Simulation summary

compound & space group & system & method & remark & result \\
\hline
SnSi₂CGe₂(100) slab & Imm2, no. 44 & slab thickness = 3.6 Å & DFT (PBEsol) & - & valence band maximum below the vacuum level 4.80 eV \\
Mn₂SeTe & P4mm, no. 99 & 2D sheet, thickness of 3 layers & rev-vdW-DF2 & - & total magnetic moment per atom 0.71 μB per atom \\
B11 TiAg(110) slab & P4/nmm, no. 129 & slab thickness = 8.1 Å & DFT (PBE) & - & N(E) within ~0.2 eV of EF 1.149 states/eV per atom \\
B2 ScAg(110) slab & - & slab thickness = 14.4 Å & DFT-LDA & - & N(E) within ~0.2 eV of EF 1.049 states/eV per atom \\
BaSrO₂ & R3̄m, no. 166 & - & rigid-ion Morse (force field) & - & V/N 18.8 Å3/atom \\
WMo₂C₃(112̄0) slab & P6̄m2, no. 187 & slab thickness = 5.8 Å & PET-OMat-S (machine-learned potential) & - & surface energy 3.47 J m-2 \\
Gd₃InN & Pm3̄m, no. 221 & - & DFT (PBE) & doubtful & N(E) within ~0.4 eV of EF 0.788 states/eV per atom; spin polarization P close to the Fermi level -49.26 % \\
Ta₂O₅(010) slab & Cmmm, no. 65 & slab thickness = 6.6 Å & optB88-vdW & - & valence band maximum below the vacuum level 5.89 eV \\
ZnSnBi2 & R3m & neutral Bi vacancy (next to 3 Sn and 1 Zn), 28-atom cell & DFT (PBE) & - & average outward movement of the atoms coordinating the defect site -0.360 Å; max. displacement of host atoms 0.611 Å \\
AuCuSn₈(100) slab & C222, no. 21 & slab thickness = 10.0 Å & r2SCAN meta-GGA & doubtful: it includes the strain energy of another functional's geometry & surface energy 0.51 J m-2 \\
MgHg₂Te₃(100) slab & I4̄m2, no. 119 & slab thickness = 4.6 Å & HSE06@PBE & - & valence band maximum below the vacuum level 5.70 eV \\
BiVO₄(100) slab & P4/nbm, no. 125 & slab thickness = 11.2 Å & DFT (PBEsol) & - & valence band maximum below the vacuum level 7.08 eV \\
CoGa₂ & P4/mmm, no. 123 & - & AM05 & doubtful: it includes the strain energy of another functional's geometry & enthalpy of formation -0.27 eV/atom \\
CoRuAl2 & P4/mmm & (110) surface, 6.2 Å film & DFT (PBEsol) & - & N(E) within ~0.2 eV of EF 1.091 states/eV per atom \\
Ru₂B₃ & P6₃/mmc, no. 194 & C substitutional on B (3-fold site), 5.56% C substitution & r2SCAN meta-GGA & - & N(E) within ~0.4 eV of EF 0.234 states/eV per atom \\
Sb4SeTe5 & C2/m & (010) surface, 8.5 Å film & HSE06 hybrid DFT & - & valence band maximum below the vacuum level 5.09 eV \\
CuInGeS4 & I-4 & Si substituting for In, 1 in 5 & DFT (PBE) & - & length of lattice vector a 5.502 Å; lattice parameter c 10.46 Å; average bond length at the dopant site (4 nearest neighbors) 2.185 Å; relative change in volume per atom -2.362 % \\
HfZrN₂ & C2/m, no. 12 & - & r2SCAN meta-GGA & - & theoretical band-gap energy 0.00 eV \\
MnNiSe₂ & R3m, no. 160 & 2D sheet, thickness of 2 layers & rev-vdW-DF2 & - & average nearest-neighbor distance ⟨dNN⟩ 2.361 Å; vertical distance between the top and bottom atoms 9.563 Å; mean interlayer spacing ⟨d⟩ 6.244 Å \\
Mg₂BeCd₂Te₅ & Cm, no. 8 & As substitutional on Te (site 3 of 5), 1 out of 15 & DFT (PBEsol) & - & theoretical largest energy gap near the Fermi level 1.318 eV; theoretical energy gap between occupied and unoccupied states 0.000 eV \\
Al₃Ni₂ & - & (0001) thin film, around 10 angstroms thick, outermost aluminum swapped out for platinum & PW91 & - & theoretical band-gap energy 0.00 eV \\
WAl₄(110) slab & I4/m, no. 87 & slab thickness = 13.9 Å & BLYP & - & N(E) within ~0.2 eV of EF 0.575 states/eV per atom \\
rock-salt BaTe & - & neutral Te vacancy, 32-site supercell & DFT (PBE) & - & total spin moment per cell 0.000 Bohr magnetons; largest local magnetic moment (spin contribution) 0.000 Bohr magnetons \\
SnSi₂N₄ & P2₁/m, no. 11 & - & DFT (PBEsol) & - & orientationally averaged effective hole mass (harmonic average) 1.286 m₀; polycrystalline shear modulus in the Voigt-Reuss-Hill approximation 66.37 GPa; E_Hill 178.7 GPa; ν (Hill average) 0.347; Vickers hardness (empirical model) 10.02 GPa \\
MgZnLa₄O₈ & Cmmm, no. 65 & - & PBE+D3+U & doubtful & orientationally averaged effective hole mass (harmonic average) 1.921 m₀ \\
SiO₂ & - & (110) thin film, around 12 angstroms thick, outermost oxygen swapped out for selenium & DFT-LDA & - & average nearest-neighbor distance ⟨dNN⟩ 1.646 Å; vertical distance between the top and bottom atoms 12.89 Å; substituent–host nearest-neighbor distance in the film 2.069 Å \\
W₂SSe₃ & C2/m, no. 12 & - & r²SCAN+D3(BJ) & - & orientationally averaged effective hole mass (harmonic average) 0.793 m₀ \\
LiPdGa2 & Fm-3m & Cu substituting for Pd, 1 in 8 & DFT (PBEsol) & doubtful: the k-mesh, or the interpolation on it, may be too coarse & N(E) within ~0.4 eV of EF 0.239 states/eV per atom \\
Nb2SeS3Br4 & Cm & - & PBE+D3(BJ) & doubtful & static εr 7.3 \\
HfZrC2 & R-3m & B substituting for C, 1 in 14 & AM05 & doubtful: it includes the strain energy of another functional's geometry & substitutional energy 1.07 eV \\
VNiSi(110) slab & F4̄3m, no. 216 & slab thickness = 5.7 Å & DFT (PBEsol) & - & average nearest-neighbor distance ⟨dNN⟩ 2.299 Å; extent of the slab's atomic coordinates along the surface normal 3.936 Å; smallest interatomic separation 2.265 Å \\
MnZnS₂ & P4/mmm, no. 123 & Cu substitutional on Mn, 1 out of 8 & r2SCAN meta-GGA & doubtful: it includes the strain energy of another functional's geometry & substitutional energy 1.12 eV \\